Computed values

the reaction Ru(EtCp)(dmpd)* + O* → Ru(dmpd)* + cyclo[C(CH2CH3)(O)CHCHCHCH]* on Ru(0001) (dmpd: 2,4-dimethylpentadienyl) was studied in RPBE//rev-vdW-DF2 (remark: this method puts whole depositions too far uphill; an adsorbed state has a lower form, perhaps behind a barrier), where its reaction energy E_rxn, non-interacting separate adsorbates equals -0.09 eV.

The reaction SiH3* → SiH2* + H* (decomposition of an adsorbed fragment; the group's H moves to a surface Si atom that is three or more bonds from its site, and its Si atom bonds to a surface Si atom that is two bonds from its site) at the two atoms of one dimer (Si-SiH3 and Si-H) on otherwise clean Si(001)-2×1 under +1.5% in-plane strain (2.44 nm² cell) was studied in RPBE//r²SCAN+rVV10 (remark: not checked against measurements; a bare dimer is flat rather than buckled in some state; on this stretched face a flat dimer may be lower), where its energy of the products relative to the reactants equals -0.29 eV and its reaction energy to the product at the most stable site found equals -0.65 eV.

the reaction CH3C(CH3)N* + O* → CH3C(CH2)N* + OH* on Mo(321) was studied in optB88-vdW//rev-vdW-DF2 (remark: not checked against measurements), where its reaction energy E_rxn, non-interacting separate adsorbates equals 0.10 eV.

The reaction O-H* + Hf(MeCp)2Me2 → O-Hf(MeCp)Me2* + MeCpH (Hf(MeCp)2Me2 = dimethylbis(methylcyclopentadienyl)hafnium) at a full inhibitor layer of butanethiol (bound by BuSH + OH* → C4H9S* + H2O; 3.3 per nm²) on amorphous HfO2 surface with an OH density of 6.7 nm⁻² (1.19 nm² cell) was studied in r²SCAN+rVV10 (remark: not checked against measurements; a surface atom is drawn up, over an unknown barrier; one patch of a glass that a learned potential made), where its reaction energy with the products still adsorbed, referenced to the separated reactants equals 1.72 eV.

Within HSE06-D3(BJ)//r²SCAN+rVV10, the reaction O-H* + EtI → O-C2H5* + HI (EtI = iodoethane) on amorphous SiO2 surface with an OH density of 4.1 nm⁻² (1.45 nm² cell) (remark: not checked against measurements; one patch of a glass that a learned potential made; the slab has a lower form) is found to have a reaction energy with the products still adsorbed, referenced to the separated reactants of -0.27 eV, a reaction energy to the fully separated products, referenced to the separated reactants of 0.33 eV and an energy of desorption of the volatile product of 0.61 eV.

Within optB88-vdW//rev-vdW-DF2, C2H5(ads) → C2H4(ads) + H(ads) on Si-terminated IrSi(011) (axes b < a < c) (remark: not checked against measurements) is found to have a reaction energy E_rxn, non-interacting separate adsorbates of 0.60 eV.

Within RPBE//rev-vdW-DF2, the reaction Al(CH3CH(CH2)CH3)2(CH3O)* → Al(CH3CH(CH2)CH3)(CH3O)* + CH3CH(CH2)CH3* on Al-terminated Al3Ta(110) (remark: this method puts whole depositions too far uphill; a bond is so stretched that an adsorbate may be little more than its pieces) is found to have a reaction energy E_rxn, non-interacting separate adsorbates of -0.10 eV.

the bond scission of adsorbed CH2CHCHN(CH2)CH2 that gives CH2NCH2* and CH2CHCH* on the Si-terminated (111) surface of NiSi2 was studied in optB88-vdW//rev-vdW-DF2 (remark: not checked against measurements), where its reaction energy E_rxn, non-interacting separate adsorbates equals -0.03 eV.

acac(ads) + N2H4(ads) → Hacac(ads) + NH2NH(ads) on Rh(211) (Hacac: acetylacetone (enol), acac: acetylacetonate) was studied in rev-vdW-DF2 (remark: not checked against measurements), where its reaction energy E_rxn, non-interacting separate adsorbates equals -0.12 eV.

the reaction Ir(acac)* + O* → Ir* + CH3C(O)2CHC(CH3)O* on Ir(211) (acac: acetylacetonate) was studied in optB88-vdW//rev-vdW-DF2 (remark: this method puts whole depositions too far uphill), where its reaction energy E_rxn, non-interacting separate adsorbates equals 1.04 eV.

H loss from adsorbed Mo(NH3)F5 to give Mo(NH2)F5* and H* on β-Mo2N(001) with Mo/N termination was studied in optB88-vdW//rev-vdW-DF2 (remark: this method puts whole depositions too far uphill), where its reaction energy E_rxn, non-interacting separate adsorbates equals 0.01 eV.

Within RPBE//rev-vdW-DF2, the bond scission of adsorbed SiF(CH3)3 that gives Si(CH3)3* and F* on tungsten (110) (remark: not checked against measurements) is found to have a reaction energy E_rxn, non-interacting separate adsorbates of 0.06 eV.

the reaction CH2CH* → C2H2* + H* on Si-terminated tetragonal MoSi2(112) was studied in RPBE//rev-vdW-DF2 (remark: not checked against measurements), where its reaction energy E_rxn, non-interacting separate adsorbates equals 0.24 eV.

the reaction Ti(CH3CH(CH3)O)4(NH3)* → Ti(CH3CH(CH3)OH)(CH3CH(CH3)O)3(NH2)* on N/Ti-terminated TiN(100) was studied in rev-vdW-DF2 (remark: this method puts whole depositions too far uphill), where its reaction energy E_rxn, non-interacting separate adsorbates equals 0.60 eV.

Within rev-vdW-DF2//r²SCAN+rVV10, the reaction O-H* + MoCl5 → O-MoCl4* + HCl at a full inhibitor layer of CF3C2H4SH (bound by CF3C2H4SH + OH* → C3H4SF3* + H2O; 2.7 per nm²) on amorphous Al2O3 surface with an OH density of 7.2 nm⁻² (1.11 nm² cell) (remark: not checked against measurements; one patch of a glass that a learned potential made; other bonds change too; the slab has a lower form) is found to have a reaction energy to the fully separated products, referenced to the separated reactants of -0.36 eV.

Cu(111): cyclo[CH(O)CH2CHCHCHCH2CH2CH]* → cyclo[CH2CH2CHCHCH2CHCHCH]* + O* was studied in optB88-vdW//rev-vdW-DF2 (remark: not checked against measurements), where its reaction energy E_rxn, non-interacting separate adsorbates equals -0.20 eV.

the reaction Al(N(CH3)2)2(Me-amd)* → Al(N(CH3)2)2* + Me-amd* on Al-terminated θ-CuAl2(001) (Me-amd: N,N'-dimethylacetamidinate) was studied in RPBE//rev-vdW-DF2 (remark: this method puts whole depositions too far uphill), where its reaction energy E_rxn, non-interacting separate adsorbates equals -1.03 eV.

Within RPBE//rev-vdW-DF2, Ta(NH3)I4* → Ta(NH2)(HI)I3* on the N-terminated ε-TaN(10-11) surface (remark: this method puts whole depositions too far uphill) is found to have a reaction energy E_rxn, non-interacting separate adsorbates of 1.20 eV.

The reaction Si-N + HF → Si-F + H-N of one molecule with one Si-N bond in amorphous Si40O40N18C10H14 cell representing SiOCN with 11 at.% H (at one 1.72 Å bond picked as typical, with the attacked Si bonded to 2 O and 2 N, and the leaving N to 3 Si at angles of 122° and 127° to the bond) was studied in r²SCAN+rVV10 (remark: this method missed its lab check on reaction energies; the glass is a bond-switching model; the attacked bond doesn't fully break), where its product-state energy with the free molecule plus empty glass as the zero of energy (negative = more stable) equals 0.36 eV.

The reaction Si-H + HF → Si-F + H2 of one molecule with one Si-H bond in hydrogenated a-SiC containing 42 atom % H (Si40C44H60 supercell) (at one 1.49 Å bond picked for a low transition state, with the attacked Si bonded to H at 1.49, C at 1.86, C at 1.90 and C at 1.92 Å, and the leaving H to 1 Si) was studied in r²SCAN on r²SCAN+rVV10 geometries (remark: the same calculation in r2SCAN+rVV10 missed its lab check on reaction energies; the glass is a bond-switching model), where its energy of reaction (referenced to the free gas and pristine glass, with the byproduct desorbed to the gas phase, negative when favorable) equals -1.42 eV.

Within rev-vdW-DF2, H2O* + I* → HI* + OH* on Al-terminated Al3Ti(110) (remark: not checked against measurements) is found to have a reaction energy E_rxn, non-interacting separate adsorbates of 0.51 eV.

Within r²SCAN+rVV10, the reaction Si-CH3 + CH3OH → Si-OCH3 + CH4 of one molecule with one Si-CH3 bond in organosilicate glass (SiCOH) with CH3/Si = 2/3 (Si27C18O45H54 model) (at one 1.85 Å bond picked as typical, with the attacked Si bonded to 3 O and 1 C, and the leaving C to 3 H and 1 Si at angles of 111°, 111° and 111° to the bond) (remark: this method missed its lab check on reaction energies; the glass is a bond-switching model) is found to have an energy of reaction (referenced to the free gas and pristine glass, with the byproduct desorbed to the gas phase, negative when favorable) of -1.27 eV.

the Al(C2H5)2* + RuCl2(CO)3* → Al(C2H5)2Cl* + RuCl(CO)3* step on the (100) surface of RuAl with Al termination was studied in optB88-vdW//rev-vdW-DF2 (remark: this method puts whole depositions too far uphill), where its reaction energy E_rxn, non-interacting separate adsorbates equals -1.20 eV.

The reaction H(g) + SiH3* → SiH2* + H2(g) (abstraction by a radical) at a surface C atom at a step's edge on 4H-SiC(0001) with bilayer-height steps and H termination away from the reaction site (a neighbouring C bears H, 2.62 nm² cell) was studied in r²SCAN+rVV10 (remark: not checked against measurements), where its reaction energy with both reactants and products at infinite separation equals -0.78 eV, its reaction energy ΔE, separated reactants → adsorbed products (before desorption) equals -0.80 eV and its energy required to desorb the gaseous product equals 0.02 eV.

Within r²SCAN+rVV10//rev-vdW-DF2, SiH2I* ⟶ SiHI* + H* at the Si-terminated (011) facet of RhSi (MnP structure type, lattice constants b < a < c) (remark: not checked against measurements) is found to have a reaction energy E_rxn, non-interacting separate adsorbates of -0.07 eV.

Within r²SCAN+rVV10//rev-vdW-DF2, the reaction CH2CCH2* → CH2C* + CH2* on Ni-terminated δ-Ni2Si(100) (axes b < a < c) (remark: not checked against measurements) is found to have a reaction energy E_rxn, non-interacting separate adsorbates of 0.27 eV.